DFT-PBEsol gives ordered MnSe0.5Te0.5 in Cm, No. 8 a mean electron mass of 1.62 m_e. DFT-PBE predicts that MgCd4S4Se in I-4m2 has a mean electron mass of 0.15 m_e. DFT-PBEsol predicts that CsAlS2 in Fd-3m, No. 227 has a mean electron mass of 0.33 m_e. revPBE gives Mg3CdZn2Se6 in P3m1 (+3.38% shear strain between [1-100] and [0001]) a mean electron mass of 0.14 m_e. DFT (LDA) predicts that h-BN in P63/mmc (at 1.5 GPa) has a mean electron mass of 0.44 m_e. DFT-PBEsol predicts that ordered Sn0.5Si0.5O2 in P2, No. 3 (-1% axial strain in the [010] direction) has a mean electron mass of 0.45 m_e. revTPSS gives ordered In0.2Ga0.4Al0.4As in Cm, No. 8 a mean electron mass of 0.07 m_e. DFT-PBEsol gives GaN (+1% isotropic strain within the (0001) plane) a mean electron mass of 0.15 m_e. Measurements on unstrained GaN (wurtzite, P63mc) find an electron mass of 0.2 m_e (300 K).